compound	space group	system	functional	remark	result
Sc3Ru2Co	P4/mmm	(110) surface, 8.9 Å film	DFT (PBEsol)	-	surface formation energy 2.08 J/m²
InGaS2	P21/m	(010) surface, 11.0 Å film	r²SCAN+D3(BJ)-ATM	-	surface formation energy 0.36 J/m²
Sr2Li2CuAgO4	C2	-	DFT (PBEsol)	-	volume per atom 14.2 Å3/atom
Fe12PtPd3	No. 229	point defect Cu_Pd, 1 in 6	DFT (PBEsol)	-	cell length a 7.318 Å; mean distance between the dopant and its 12 nearest neighbours 2.546 Å; ΔV_atom/V_atom -1.113 %
Mo6Cr7	No. 166	(10-11) facet, 12.3 Å film	HISS	-	work function 4.37 eV
SnGe15	P-42m	In substituting for Ge (site 1 of 6), 6.67% In	r²SCAN+SOC	-	density of states within about 0.4 eV of the Fermi energy 0.145 states/eV per atom
palladium silicide	No. 157	point defect Rh_Pd (4-fold site), 1 in 18	AM05	doubtful: it includes the strain energy of another functional's geometry	substitution energy E_sub -0.05 eV
MgMo4Ir5	No. 123	(110) facet, 7.8 Å film	hybrid DFT (HSE06)	-	work function 4.69 eV
Y2In3	Fdd2	Cd substituting for In (11-fold site), 1 in 18	DFT (r2SCAN)	-	density of states within about 0.4 eV of the Fermi energy 0.654 states/eV per atom
NaAg3ZrSe3S	No. 160	-	DFT (r2SCAN)	-	electron band mass 0.31 m₀
CrMnSb2O8	No. 65	(100) facet, 9.6 Å film	DFT (r2SCAN)	not the ground state	net magnetic moment μ 0.48 μB per atom
Ti2ZnO	No. 63	(001) facet, 10.3 Å film	HSE12s	-	density of states within about 0.2 eV of the Fermi energy 0.457 states/eV per atom
Mg4MnPd5	P4/mmm	-	HSE12s	not the ground state	net magnetic moment μ 0.49 μB per atom
In2Ga3AlSb6	No. 115	point defect Ge_Sb (site 1 of 3), 1 in 12	MACE-MPA-0 (machine-learned potential)	-	substitution energy E_sub 0.65 eV
PdNi2Si4	No. 166	(10-11) facet, 12.6 Å film	N12	-	work function 4.56 eV
Ru4FeGa5	No. 123	-	MACE-MPA-0 (machine-learned potential)	-	lowest zone-center optical phonon frequency (negative if imaginary) 58.14 1/cm